{"compound": "Σ65 (810)[001] symmetric tilt grain boundary in fcc Cu", "method": "DFT-r2SCAN", "remark": "this method missed its lab check; a lower structure may exist; may depend on the cell's size", "grain boundary energy [J/m^2]": 0.783, "interfacial excess volume per unit area [angstrom]": 0.14}
{"compound": "rock-salt magnesium monoxide", "system": "B-on-Mg substitution (B_Mg), off-centre B configuration, q = -1, n_def = 1 × 10^20 cm^-3, phonon–electron scattering omitted", "method": "PBEsol (partly with r²SCAN force constants) + T-matrix and Boltzmann transport", "remark": "the same calculation in r2SCAN missed its lab check on dopants that give free carriers; the defect's scattering is probably a little low", "average inverse relaxation time for phonon-defect scattering at 2 THz (force-constant change ΔK only) [ns⁻¹]": 1.2, "average inverse relaxation time for phonon-defect scattering at 3 THz (force-constant change ΔK only) [ns⁻¹]": 9.8, "average inverse relaxation time for phonon-defect scattering at 4 THz (force-constant change ΔK only) [ns⁻¹]": 140, "average inverse relaxation time for phonon-defect scattering at 6 THz (force-constant change ΔK only) [ns⁻¹]": 190, "average inverse relaxation time for phonon-defect scattering at 8 THz (force-constant change ΔK only) [ns⁻¹]": 160, "average inverse relaxation time for phonon-defect scattering at 12 THz (force-constant change ΔK only) [ns⁻¹]": 210}
{"compound": "alpha-Al2O3", "space_group": "R-3c", "system": "Cl on O's site next to interstitial H, charge 0, atom: O with 3 Al at 1.83 to 1.92 Å, 2.7 Å from the defect", "method": "r²SCAN ΔSCF", "remark": "such values missed their lab check", "binding-energy shift of the O 1s photoemission peak from its position in the defect-free material [eV]": -0.53, "O 1s initial-state CLS vs. defect-free bulk [eV]": -0.37, "final-state contribution to the O 1s core-level shift relative to the perfect crystal [eV]": -0.16}
{"compound": "amorphous SiO2 with 4.1 OH per nm²", "system": "reaction O-H* + MoCp2H2 → O-MoH(C5H5)2* + H2 (MoCp2H2 = bis(cyclopentadienyl)dihydridomolybdenum), 1.45 nm² cell", "method": "optB88-vdW//r²SCAN+rVV10", "remark": "r2SCAN+rVV10 missed its lab check on barriers; a higher saddle may lie on the way; one patch of a glass that a learned potential made; the reference surface relaxed to a lower form; the slab has a lower form; the surface rearranged as it relaxed", "transition-state energy referenced to the reactants at infinite separation [eV]": -0.17}
{"compound": "gaseous Nb(NMe2)3", "system": "name: tris(dimethylamido)niobium", "method": "ωB97M-V without VV10//ωB97X-D3(BJ)", "remark": "not checked against measurements", "orientationally averaged static electronic polarizability [Å³]": 24.1}
{"compound": "gas-phase ion-pair formation e⁻ + GaMe(Me-amd) → GaMe⁺ + Me-amd⁻ + e⁻", "system": "Me-amd: N,N'-dimethylacetamidinato", "method": "ωB97M-V//ωB97X-D3(BJ)", "remark": "not checked against measurements", "thermochemical threshold at 0 K [eV]": 8.32}
{"compound": "reaction NH3* + O* → NH2* + OH* on the Al/Co-terminated CoAl(110) surface", "method": "RPBE//rev-vdW-DF2", "remark": "not checked against measurements", "energy change of the surface reaction, each species adsorbed on its own [eV]": 0.39}
{"compound": "fluorinated monoclinic HfO2(-111), with 18.3 F per nm²", "system": "one impact of a neutral 5 eV Cl atom, incident along the normal, on a line that passes 1.14 Å from F 1.0 Å above the top and 1.30 Å from Hf 0.5 Å below the top, slab at 0 K, depths below the host's highest atom, negative above it", "method": "r²SCAN molecular dynamics", "remark": "the total energy wasn't well conserved; one trajectory, not a mean", "kinetic energy of the target slab 336.8 fs into the simulation [eV]": 1.51, "kinetic energy of the target slab 378.8 fs into the simulation [eV]": 1.84}
{"compound": "amorphous MoO3 with 4.1 × 10¹⁴ OH/cm² (model of Mo native oxide)", "system": "reaction O-H* + Mo(NtBu)2(NMe2)2 → O-Mo(NtBu)2(NMe2)* + HNMe2 (Mo(NtBu)2(NMe2)2 = bis(tert-butylimido)bis(dimethylamido)molybdenum), in-plane cell area 1.46 nm², pressure of the gas 10 Pa", "method": "transition-state theory on optB88-vdW//r²SCAN+rVV10", "remark": "not checked against measurements; an upper limit; one patch of a glass that a learned potential made", "Arrhenius desorption energy E_des of the gaseous product, T = 250 °C [eV]": 0.63, "log10(k_des/s⁻¹) of the gaseous product at 250 °C": 11.2}
{"compound": "the reaction SiH4* → SiH3* + H* on Si-terminated tetragonal MoSi2(112) precovered with 7.3 O per nm²", "system": "1.24 nm² cell", "method": "harmonic transition-state theory on RPBE//rev-vdW-DF2", "remark": "the surface itself rearranges; the layer rearranges into a lower form than its reference; the layer has a lower arrangement that the search missed; counts from the reactant's rearranged layer; may include a further rebuilding of the surface", "log10(kf/s⁻¹) at 200 °C": 4.1, "log10(kf/s⁻¹) at 300 °C": 5.4, "log10(kf/s⁻¹) at 400 °C": 6.3, "log10(k_rev/s⁻¹) at 300 °C, per site at unit coverages": -4.4}
{"compound": "SiGe (F-43m) with Tl on 6.25% of the Ge sites (1.5×10²¹ cm⁻³)", "system": "ordered alloy, periodic array of neutral dopants, at the undoped r2SCAN lattice, no spin-orbit coupling", "method": "LAK on r²SCAN geometries", "remark": "the same calculation in HSE06 missed its lab check", "optical hole mass with EF shifted rigidly in the undoped host bands to give the same hole count [m_0]": 0.363, "unscreened ħω_p (undoped host, rigid bands, same hole concentration) [eV]": 2.36}
{"compound": "isolated neutral Cu–Os diatomic system", "system": "zero of energy at infinitely separated atoms, lowest electronic state obtained", "method": "scalar-relativistic LDA", "remark": "not checked against measurements", "interaction energy ΔE_int at 0.35 Å [eV]": 7732.2, "interaction energy ΔE_int at 0.4 Å [eV]": 5220.4, "interaction energy ΔE_int at 0.45 Å [eV]": 3653.1, "interaction energy ΔE_int at 0.5 Å [eV]": 2622.6, "interaction energy ΔE_int at 0.6 Å [eV]": 1389.8, "interaction energy ΔE_int at 0.7 Å [eV]": 749.8}
{"compound": "fluorine substituting for oxygen in amorphous gallium zinc oxide with Ga:Zn = 1:5", "system": "O site with original O–Zn bond lengths of 1.89, 1.94, 1.96 and 2.19 Å, EF at the CBM, referenced to ½F2 and ½O2", "method": "DD-PBE0", "remark": "a learned potential made the glass; not checked against measurements; one site in one model; the ion has left its site, so it's more like an interstitial near a neutral vacancy", "defect formation energy, q = -1 [eV]": -0.89}
{"compound": "aqueous cleavage of the B-O bond of B(OH)2-OSi(OH)3 (a cluster model of borosilicate glass) by OH⁻ with N(CH3)4⁺", "system": "3 additional explicit water molecules, 1 M preassociated etchant, associative pathway", "method": "ωB97M-V/C-PCM//B3LYP-D4", "remark": "this method missed its lab check", "Gibbs free energy of the reactant complex relative to the separated reactants at 25 °C [kJ mol⁻¹]": -43.4, "free energy of TS1 (B–O formation with H transfer) relative to the isolated reactants at 25 °C [kJ mol⁻¹]": 1.6, "Gibbs energy of the addition intermediate at 25 °C measured from the isolated reactants [kJ mol⁻¹]": -50.6, "Gibbs free energy of TS2 (B–O bond cleavage) relative to the separated reactants at 25 °C [kJ mol⁻¹]": -5.7, "ΔG(separated reactants → product complex) at 25 °C [kJ mol⁻¹]": -37.2}
{"compound": "oxygen interstitial (O_i) in a-In-Ga-Zn-O with In:Ga:Zn = 4:1:1", "system": "site hosting a peroxide anion at net defect charge 0, cation–O distances 2.01 Å (Zn), 2.21 and 2.65 Å (both In) for one atom, 2.20 and 2.26 Å (both In) for the other", "method": "DFT-r2SCAN", "remark": "a learned potential made the glass; not checked against measurements, and a related check on crystals missed; a single hole may be bound too weakly; one site in one model; includes a lasting rearrangement of the glass", "E_CBM - E(0/-1) [eV]": -0.11, "E_CBM - E(-1/-2) [eV]": 0.44, "E(0/-1) - E_VBM [eV]": 1.39, "E(-1/-2) - E_VBM [eV]": 0.84}
{"compound": "amorphous In-Ga-Zn oxide (In:Ga:Zn = 3:2:1)", "system": "O atom (bonded to 3 In and 1 Ga at 1.94 to 2.28 Å), defect-free, quenched sample 2", "method": "HSE06 on r²SCAN geometries", "remark": "such values missed their lab check; a learned potential made the glass", "oxygen-17 quadrupolar coupling C_Q [MHz]": -2.71}
{"compound": "aqueous oxidation of the Si-C bond of Si(OSiH3)3-CH3 (a cluster model of a low-k organosilicate) by H2O2 with F⁻", "system": "3 additional explicit water molecules, 1 M preassociated etchant, stepwise oxidation", "method": "r²SCAN-D4/SMD//B3LYP-D4", "remark": "this method missed its lab check; the change with temperature is unreliable", "log10 of the reaction rate per bond in 1/s from the Eyring equation at 80 °C with the preassociated etchant complex at 1 M": -4.0}
{"compound": "second transition state in the aqueous oxidation of the Ge-Si bond of GeH2(SiH3)-SiH3 (a cluster model of SiGe) by HO2⁻", "system": "2 further explicit waters, etchant at 1 mol/L, multistep oxidation; at this point: Ge-O forms, Ge-Si breaks and O-O breaks", "method": "B3LYP-D4/C-PCM", "Ge–Si(leaving group) distance [angstrom]": 2.587, "magnitude of the imaginary wavenumber [cm⁻¹]": 351, "length of the forming Ge–O bond [angstrom]": 2.680, "attack angle relative to the bond to the leaving group [°]": 39}
{"compound": "host Zr-O bond close to the interface of an amorphous ZrO2 film on amorphous SiO2", "system": "2.1 Å into the amorphous ZrO2 from interface 1, total charge 0, reaction: Zr-O + H2 → Zr-H + H-O", "method": "RPBE", "remark": "one path at one site in one model; not checked against measurements", "ETS − EIS [eV]": 2.26, "activation energy of the reverse reaction [eV]": 0.33, "energy change of the reaction (products minus reactants) [eV]": 1.93}
{"compound": "the reaction SiI3N(C(CH3)(NCH3))(CH3)* → Me-amd* + SiI3* on Ni-terminated δ-Ni2Si(100) (axes b < a < c)", "system": "Me-amd: N,N'-dimethylacetamidinate", "method": "harmonic transition-state theory on rev-vdW-DF2", "remark": "this method missed its lab check on barriers; a lower, chelated state may have been missed; the path may rise further; only an estimate, as no saddle converged; further bonds break past the saddle", "log10(kf/s⁻¹) at 200 °C": 11.6, "log10(kf/s⁻¹) at 300 °C": 11.7, "log10(kf/s⁻¹) at 400 °C": 11.9}
{"compound": "nitrogen substituting for oxygen in amorphous indium zinc oxide with In:Zn = 1:1", "system": "O site, original bond lengths 1.95 Å (Zn), 2.05 Å (In), 2.11 Å (In)", "method": "HSE06 (relaxed in HSE06)", "remark": "a learned potential made the glass; not checked against measurements, and a related check on crystals missed; one site in one model", "O-vacancy filling reaction energy vs. ½N2 (q_empty = 0, q_filled = -1, EF at CBM, favorable below zero) [eV]": 0.96, "O-vacancy filling reaction energy vs. ½N2 (q_empty = +2, q_filled = -1, EF at CBM, favorable below zero) [eV]": 0.93}
{"compound": "cleavage of the Ga–O bond by aqueous HF2⁻ in the Ga(OH)2(H2O)-OGa(OH)2(H2O) cluster model of Ga2O3", "system": "3 additional explicit water molecules, 1 M etchant, pathway in which the metal first binds the incoming group", "method": "r²SCAN-D4/SMD//B3LYP-D4", "remark": "this method missed its lab check; the change with temperature is unreliable; rough, as its top isn't a saddle; the metal has fewer neighbors than in many solids, so may react far more easily than its film; the metal may hold too few waters; ωB97M-V's barriers on metals are below measured ones; forms with a further bridge, which can be much lower, were left out", "log10 of the Eyring rate constant per bond (s⁻¹) at 80 °C and 1 M etchant": 9.7}
{"compound": "L12 zirconium trialuminide", "method": "r²SCAN+SOC", "remark": "not checked against measurements", "product of bulk resistivity and electron mean free path, ρ₀λ, for constant mean free path [×10⁻¹⁶ Ω m²]": 9.73}
{"compound": "zinc-blende-type GaN alloyed with Sr and Sn at cation fractions of 8.33% and 8.33%, respectively", "system": "zero external stress, random alloy modelled by one Ga40Sr4Sn4N48 SQS", "method": "DFT-PBEsol", "remark": "not checked against measurements", "ΔE relative to wurtzite [meV per formula unit]": 14.6}